DFT results

formula & symmetry & functional & remark & density of electronic states g(E) within roughly 0.4 eV on either side of the Fermi level [states/eV per atom] \\
\hline
CrMo2NbC2 & No. 156 & r2SCAN+SOC & doubtful: the average over energy may be far from the value at the Fermi level itself, and can even change the other way & 0.553 \\